Computed values

C24H12Cl4N4O2S8 in P-1, at a pressure of 1 GPa by r2SCAN+D3(BJ) -> DOS near E_F (about ±0.4 eV) 0.074 states/eV per atom
niobium palladium germanide NbPd3Ge2 in P63/mmc, at the lattice parameters of NbNi3Ge2 by DFT-LDA -> DOS near E_F (about ±0.4 eV) 0.583 states/eV per atom
W4Cr9 intermetallic in R-3m, (0001) in-plane biaxial strain of -0.8% by HSE -> DOS near E_F (about ±0.4 eV) 0.669 states/eV per atom, total energy per atom referenced to zero strain 2.708 meV per atom, average in-plane stress (tensile positive) -4.800 GPa
yttrium iridium telluride Y7Ir2Te2 in Imm2, (010) in-plane biaxial strain of +1% by r²SCAN -> DOS near E_F (about ±0.4 eV) 0.743 states/eV per atom, total energy per atom referenced to zero strain 1.875 meV per atom, average in-plane stress (tensile positive) 1.114 GPa
Ti8CoZn3 in P4/mmm by BEEF-vdW -> DOS near E_F (about ±0.4 eV) 0.898 states/eV per atom, spin polarisation of the electronic states near the Fermi level -0.18 %, maximum spin magnetic moment on a single atom 0.625 Bohr magnetons
niobium tungsten vanadium sulfide Nb2WVS8 in Pmm2 by HSE06+D3(BJ) -> DOS near E_F (about ±0.4 eV) 0.139 states/eV per atom, maximum spin magnetic moment on a single atom 1.414 Bohr magnetons
Fe5B2Si in I4/mcm, at 6 GPa by GGA-PBEsol -> DOS near E_F (about ±0.4 eV) 0.924 states/eV per atom, spin polarisation of the electronic states near the Fermi level -39.67 %, maximum spin magnetic moment on a single atom 1.806 Bohr magnetons
Sc6SnGeS4 in C2/m, -1% uniaxial strain along [010] by HSE -> DOS near E_F (about ±0.4 eV) 0.402 states/eV per atom
tantalum niobium phosphide TaNb5P6 in Amm2, (100) in-plane biaxial strain of -1% by DFT-LDA -> DOS near E_F (about ±0.4 eV) 0.332 states/eV per atom, total energy per atom referenced to zero strain 2.866 meV per atom, average in-plane stress (tensile positive) -3.123 GPa
Sc6AsP2Sb3 in C2/m, (010) in-plane biaxial strain of -1% by r2SCAN+SOC -> DOS near E_F (about ±0.4 eV) 0.194 states/eV per atom
Ni8PdAuSn2 intermetallic in P-1, at a pressure of 7.5 GPa by r²SCAN -> DOS near E_F (about ±0.4 eV) 1.182 states/eV per atom
Ni5Al6 intermetallic in Immm by HSE -> DOS near E_F (about ±0.4 eV) 0.303 states/eV per atom